{"compound": "La2Zn3InAl4", "space_group": "P-4m2", "method": "HSE06", "density of states within about 0.4 eV of the Fermi level [states/eV per atom]": 0.199}
{"compound": "CuPd2", "space_group": "I4/mmm", "system": "zinc at the copper position (Zn_{Cu}), on 1 of 9 sublattice sites", "method": "PBEsol", "remark": "doubtful", "density of states within about 0.4 eV of the Fermi level [states/eV per atom]": 1.062}
{"compound": "AlGa4Y", "space_group": "Pmma", "system": "neutral gallium monovacancy (V_{Ga}) (next to 4 Al, 6 Ga and 2 Y), supercell size: 48 atoms", "method": "PBEsol", "density of states within about 0.4 eV of the Fermi level [states/eV per atom]": 0.376}
{"compound": "LTO CuLa2O4", "system": "iridium at the copper position (Ir_{Cu}), on 1 of 4 sublattice sites", "method": "HSE12s", "density of states within about 0.4 eV of the Fermi level [states/eV per atom]": 0.014}